Simulation summary

Crystal	Space group	Case	Method	Lowest optical phonon frequency at Γ (imaginary shown as negative) [cm⁻¹]
Sb2SSeTe	P21/m	+1% biaxial strain in the (010) plane	rVV10	32.67